* Sr2PAt in R-3m: r2SCAN static relative permittivity 10.8